According to DD-PBE0 on HSE06 geometries, Sc on Al's site next to a vacancy of Al in wurtzite AlN in P63mc (charge -1, spin 1, about Cs symmetry, nucleus: Al with 4 N at 1.87 to 1.90 Å, 1.87 Å from the atom with the most spin, mean of 2 alike) has an e²qQ/h of ²⁷Al of 3.56 MHz and a site spin magnetisation (Voronoi-cell integration) of 0.000 electrons. According to r2SCAN on HSE06 geometries, Hf on Al's site next to Si on Al's site in α-Al2O3 in R-3c (charge -1, spin 1/2, about C3 symmetry, nucleus: Al with 6 O at 1.78 to 1.99 Å, 3.0 Å from the atom with the most spin, mean of 3 alike) (remark: this charge is never the stable one) has an e²qQ/h of ²⁷Al of -5.36 MHz and a site spin magnetisation (Voronoi-cell integration) of 0.003 electrons. At the DD-PBE0 on HSE06 geometries level, an Al–Al defect pair (Al_Hf–Al_Hf) in ordered Hf₀.₅Zr₀.₅O₂ in Pc, no. 7 (polar orthorhombic phase, Hf and Zr in alternate (001) planes, charge -1, spin 1/2, about C1 symmetry, nucleus: Al with 6 O at 1.86 to 2.03 Å, part of the defect, 1.86 Å from the atom with the most spin) (remark: this charge is never the stable one) shows an e²qQ/h of ²⁷Al of -6.01 MHz and a site spin magnetisation (Voronoi-cell integration) of -0.009 electrons. According to r2SCAN on HSE06 geometries, an Al–H defect pair (Al_Si–Hᵢ) in tetragonal HfSiO₄ in I4₁/amd, no. 141 (charge +1, spin 1/2, about C1 symmetry, nucleus: Al with 4 O at 1.68 to 1.81 Å, part of the defect, 1.81 Å from the atom with the most spin) has an e²qQ/h of ²⁷Al of -18.1 MHz and a site spin magnetisation (Voronoi-cell integration) of -0.005 electrons. At the DD-PBE0 on HSE06 geometries level, an Al–Be defect pair (Al_B–Be_B) in hexagonal BN (at the measured lattice, charge +1, spin 1, about C1 symmetry, nucleus: Al with 4 N at 1.77 to 2.01 Å, part of the defect, 1.79 Å from the atom with the most spin) shows an e²qQ/h of ²⁷Al of 8.87 MHz and a site spin magnetisation (Voronoi-cell integration) of 0.004 electrons. According to PBEsol on HSE06 geometries, an Al–Hf defect pair (Al_Si–Hf_Si) in α-quartz SiO₂ (charge 0, spin 1/2, about C1 symmetry, nucleus: Al with 4 O at 1.68 to 1.79 Å, part of the defect, 1.79 Å from the atom with the most spin) (remark: HSE06, which gave the structure, may spread the hole too far) has an e²qQ/h of ²⁷Al of 13.4 MHz and a site spin magnetisation (Voronoi-cell integration) of -0.009 electrons. At the DD-PBE0 on HSE06 geometries level, Al on Si's site next to Hf on Si's site in beta-Si3N4 in P63/m (charge 0, spin 1/2, about Cs symmetry, nucleus: Al with 4 N at 1.79 to 1.86 Å, part of the defect, 1.86 Å from the atom with the most spin) shows an e²qQ/h of ²⁷Al of -9.11 MHz and a site spin magnetisation (Voronoi-cell integration) of -0.002 electrons. At the r2SCAN on HSE06 geometries level, Al on Ti's site next to interstitial H in rutile TiO2 in P42/mnm (charge +1, spin 1/2, about C1 symmetry, nucleus: Al with 6 O at 1.87 to 1.96 Å, part of the defect, 1.94 Å from the atom with the most spin) shows an e²qQ/h of ²⁷Al of -2.00 MHz and a site spin magnetisation (Voronoi-cell integration) of -0.007 electrons. At the hybrid DFT (HSE06) level, an Al–Al defect pair (Al_Si–Al_Si) in tetragonal ZrSiO₄ in I4₁/amd, no. 141 (charge -1, spin 1/2, about Cs symmetry, nucleus: Al with 4 O at 1.70 to 1.81 Å, part of the defect, 1.81 Å from the atom with the most spin) (remark: this charge is never the stable one; the sign means little, as η is near 1) shows an e²qQ/h of ²⁷Al of 13.2 MHz and an EFG asymmetry (Vxx − Vyy)/Vzz of 0.91. At the hybrid DFT (HSE06) level, an Al–Cu defect pair (Al_Hf–Cuᵢ) in baddeleyite-type HfO₂ (charge +1, spin 1/2, about C1 symmetry, nucleus: Al with 5 O at 1.79 to 2.13 Å and 1 Cu at 2.49 Å, part of the defect, 2.49 Å from the atom with the most spin) shows an e²qQ/h of ²⁷Al of 6.58 MHz, an EFG asymmetry (Vxx − Vyy)/Vzz of 0.76, a site spin magnetisation (Voronoi-cell integration) of -0.004 electrons, a site-projected net spin of s character (PAW sphere) of -0.001 electrons, a PAW-sphere p spin population of the atom of -0.001 electrons and a Nd↑ − Nd↓ in the atom's PAW sphere of -0.001 electrons.